Crystal & Space group & Case & Theory & Remark & Result \\
\hline
reaction 2 Ni(tmeda)Cl2(g) + 13/3 Al(CH3)3(g) → Ni2Al3(s) + 4/3 AlCl3(g) + 2 tmeda(g) + 13/4 C2H4(g) + 13/2 CH4(g) & - & tmeda: tetramethylethylenediamine & optB88-vdW//rev-vdW-DF2 & this method missed its lab check, putting depositions too far uphill & electronic contribution to the reaction energy -6.31 eV; Gibbs reaction energy at 200 °C, all gases at 1 bar each -9.77 eV; Gibbs reaction energy at 300 °C, all gases at 1 bar each -10.45 eV; Gibbs reaction energy at 400 °C, all gases at 1 bar each -11.10 eV \\
interstitial H near the interface of pseudomorphic Si on Si0.75Ge0.25(001) & - & 4.1 Å into the Si0.75Ge0.25 from interface 1, bonded to 2 Si at charge +1, bonded to 1 Si at charge -1 & TASK & one site in one model; a metastable level in HSE06; the same calculation in HSE06 missed its lab check & (+1/0) charge transition level above the VBM of Si0.75Ge0.25 0.54 eV; (0/-1) charge transition level above the VBM of Si0.75Ge0.25 0.26 eV \\
(101) face of α-cristobalite (SiO2) bearing 4.9 single silanols (≡Si–OH) per square nanometre & - & reaction O-BF2* + H2O → O-BF(OH)* + HF (co-reactant's ligand exchange; following O-H* + BF3 → O-BF2* + HF; the grafted B is bonded to one O of the surface), 1.63 nm² cell & RPBE//r2SCAN+rVV10 & not checked against measurements & energy change on reactant adsorption (adsorbed minus separated) -0.41 eV; overall reaction energy ΔE (isolated reactants → isolated products) 0.07 eV; reaction energy from separated reactants to separated products at the most favorable site found 0.04 eV; ΔE_rxn from separated reactants to products still adsorbed on the surface -0.13 eV; E_des of the gas-phase product 0.20 eV \\
clean GaAs(001) with the c(4×4)β reconstruction & - & reaction In(CH3)3(g) → In(CH3)2* + CH3* (dissociative adsorption) at the two atoms of one dimer (bare As and bare As), the dimer is the middle one of its block, 1.28 nm² cell & r2SCAN+rVV10 & - & d(In–As) at the TS (bond formed) 4.35 angstrom; d(C–As) at the TS (bond formed) 2.36 angstrom; transition-state interatomic distance of the In–C bond broken in the reaction 2.54 angstrom; lower bound on the imaginary vibrational wavenumber of the transition state 233 cm^-1 \\
ordered Hf0.5Zr0.5O2 & Pc, monoclinic & nitrogen-magnesium pair (N_O–Mg_Hf), polar orthorhombic phase, Hf and Zr in alternate (001) planes, charge +3, at a 3-fold site of O, C1 symmetry, local vibrational mode: the highest of 3 & RPBE at r2SCAN's lattice & its lab check passed, but had no case like this & harmonic wavenumber 1241 cm^-1 \\
YSi & Cmcm, orthorhombic & substitutional Cl (Cl_Y) in the off-centre configuration & r²SCAN & not checked against measurements & formation energy relative to the most stable Cl site in the extreme Y-rich limit, where a native defect has zero formation energy 5.72 eV; defect formation energy relative to the lowest-energy Cl site, with chemical potentials halfway between their extremes 2.22 eV \\
Sn-doped AlN (P63mc, 6.25% of Al sites substituted, 3.0×10²¹ cm⁻³) & - & periodic array of neutral dopants, at the undoped r2SCAN lattice, no spin-orbit coupling & TASK on r2SCAN geometries & not checked against measurements; its carriers are neither clearly free nor bound & ΔEV on doping (host-core aligned) -0.025 eV; unfolded spectral weight of the valence band maximum 89 %; Sn contribution to the valence band maximum 1.9 %; energy of the minority-spin valence band edge relative to the majority-spin edge 0.089 eV \\
H elimination from adsorbed Si3H8 to adsorbed SiH3SiH2SiH2 on Si-terminated PtSi(011) (lattice axes b < a < c) carrying 5.1 F/nm² & - & 1.58 nm² cell & rev-vdW-DF2 & this method missed its lab check on clean surfaces' barriers & activation barrier for the back reaction starting from separately adsorbed products 0.36 eV \\
amorphous In-Ga-Zn-O (In:Ga:Zn = 1:3:6) & - & O atom (bonded to 1 Ga and 3 Zn at 1.85 to 2.08 Å), defect-free, quenched sample 5 & LAK on r2SCAN geometries & such values missed their lab check; a learned potential made the glass & ¹⁷O C_Q -3.28 MHz \\
single Ni impurity atom in a borosilicate glass of composition four B to 15 Si & - & charge 0, mean over cells & r²SCAN & not checked against measurements; the glass is a bond-switching model & migration energy barrier to a distance of 10 Å, referenced to the lowest site 1.17 eV \\
amorphous Ga2O3 & - & O atom (bonded to 3 Ga; 2.84 Å from the defect) at an O vacancy (charge 0; the missing O was bonded to 3 Ga; nearest metals Ga at 1.4 Å, Ga at 1.7 Å, Ga at 2.3 Å, Ga at 3.0 Å and Ga at 3.6 Å) & HSE06 on r2SCAN geometries & such values missed their lab check; a learned potential made the glass & ¹⁷O C_Q 5.14 MHz \\
a-InZnO (In:Zn = 1:2) & - & O atom (bonded to 2 In and 1 Zn at 1.89 to 2.09 Å), defect-free, quenched sample 5 & r2SCAN with semicore states & such values missed their lab check; a learned potential made the glass & ¹⁷O C_Q 4.61 MHz \\
a-GaZnO (Ga:Zn = 2:1) & - & O atom (bonded to 1 Ga and 3 Zn; 2.44 Å from the defect) at an O vacancy holding two H (charge +2; as one H on metal and a hydroxyl; the missing O was bonded to 2 Ga and 1 Zn; nearest metals Ga at 1.7 Å, Zn at 2.0 Å, Ga at 2.5 Å, Zn at 2.9 Å and Ga at 3.1 Å) & r²SCAN & such values missed their lab check; a learned potential made the glass; includes a lasting rearrangement of the glass & ¹⁷O C_Q 3.43 MHz; quadrupole asymmetry parameter η 0.69 \\
(10-14) surface of CoCl2 with one extra CoCl2 unit & - & reaction Co* + 2 Cl* + 2 NMe3(g) → CoCl2(NMe3)2(g) at the added Co atom (originally bonded to 4 Cl), 1.49 nm² cell & r2SCAN+rVV10 & not checked against measurements & energy of the overall reaction per atom removed -1.35 eV \\
interstitial H near the orthorhombic HfO2(100)/amorphous Al2O3 interface & - & 3.5 Å into the amorphous Al2O3 from interface 1, bonded to 1 O at charge +1, bonded to 2 Al at charge -1 & HSE06 & one site in one model; a metastable level; this method missed its lab check & E(0/-1) − Ev, orthorhombic HfO2 2.47 eV; ε(0/-1) below the CBM of orthorhombic HfO2 3.56 eV; (0/-1) charge transition level above the VBM of amorphous Al2O3 2.04 eV; energy from the 0/-1 transition level up to the amorphous Al2O3 CBM 3.40 eV \\
amorphous InGaZnO4 with a surface OH density of 6.9 nm⁻² & - & surface Ga atom (bonded to 3 O, and to O of the adsorbate; 0.9 Å below the adsorbate-free surface's top heavy atom) beside the adsorbed product of the step O-H* + O-AlMe(OiPr)* → (O)2Al(OiPr)* + CH4 (earlier: AlMe2(OiPr) monomer binds at O-H and loses Me as CH4), coverage 0.86 per nm² & HSE06 ΔSCF on r2SCAN+rVV10 geometries & its lab check passed, but had no case like this; one small patch, and a learned potential made the glass; the surface is metastable, as it has a lower form; the product may have lower forms & Ga 2p3/2 binding energy shift relative to the substrate peak 1.04 eV \\
diamond (C) & - & substitutional sulfur dopant, net spin 0 μB at charge +2 and 1 μB at charge +1 & HSE06 & - & (2+/1+) charge transition level above the VBM 2.47 eV; (2+/1+) charge transition level below the CBM 2.82 eV \\
β-Si3N4 & - & titanium-carbon pair (Ti_Si–C_Si), charge -3, spin 1/2, about C1 symmetry, nucleus: Ti with 4 N at 1.91 to 2.07 Å, part of the defect and with the most spin & r2SCAN on HSE06 geometries & transition-metal guests' couplings missed their lab check; much of the isotropic part may be the PAW potential's error; the orbital term is left out, and may be large; in a test radical the isotropic part was over 25% off the all-electron value & isotropic hyperfine parameter a for ⁴⁷Ti 32.1 MHz \\
Al(CH3CH(CH2)CH3)3 adsorbed on Al-terminated θ-CuAl2(001) precovered with 2.7 (Cp) per nm² & - & 1.83 nm² cell & optB88-vdW//rev-vdW-DF2 & the same calculation in rev-vdW-DF2 missed its lab check on clean surfaces & adsorbate binding energy (negative = attractive) -1.52 eV \\
Re(0001) with 8.6×10¹⁴ F/cm² on its terrace & - & etch step *ReF4 + *F → ReF5(g) (the Re is an adatom, and takes F from the terrace), 1.05 nm² cell & RPBE//r2SCAN+rVV10 & not checked against measurements; the open-shell product is less sure; the reference surface relaxed to a lower form; the surface rearranged as it relaxed & ΔEr for forming the separated products 1.13 eV; desorption energy of the volatile product 1.04 eV \\
amorphous In-Ga-Zn-O (In:Ga:Zn = 3:2:1) & - & Ga atom (bonded to 4 O at 1.83 to 1.88 Å) (the higher in coupling of 2 such), defect-free, quenched sample 3 & r2SCAN with semicore states & such values missed their lab check; a learned potential made the glass; the sign means little, as η is near 1 & ⁷¹Ga quadrupole coupling constant (C_Q) 20.5 MHz \\
MoN & Pnma, orthorhombic & B_i migration, at rest B takes a site of N and pushes that atom out & r2SCAN+rVV10 on rescaled r2SCAN geometries & not checked against measurements & migration barrier for 3D diffusion without ZPE correction 2.14 eV; energy barrier to diffusion in 3D with zero-point vibrational energy from r2SCAN 2.10 eV \\
O vacancy near the amorphous HfO2/amorphous In2O3 interface & - & 3.7 Å into the amorphous In2O3 from interface 1, at a site bonded to 3 In & HSE06 & one site in one model; one charge is only metastable; the glass itself may hold the carrier; a lower structure may be missing; this method missed its lab check; includes rebonding & ε_vert(+1→+2) − E_VBM(a-In2O3) 1.40 eV; energy gained by relaxing the defect in charge state +2 from the geometry of charge state +1 1.06 eV; mass-weighted distortion ΔQ (+2/+1) 11.6 amu^½ Å \\
interstitial H at the interfaces of SiO2 with both polar surfaces of 4H-SiC & - & 3.1 Å into the amorphous SiO2 from interface 2, the C face, (000-1), of 4H-SiC against SiO2, bonded to 1 O at charge +1, bonded to 1 O at charge -1 & HSE06 & one site in one model; its rebonding leaves an atom further out short of a bond; the H stays a proton, with its electrons on the stack's own atoms; this method missed its lab check & ε_vert(0 → -1) − E_VBM of 4H-SiC 2.52 eV; energy gained by relaxing the defect in charge state -1 from the geometry of charge state 0 0.59 eV; mass-weighted distortion ΔQ (0/-1) 1.6 amu^½ Å \\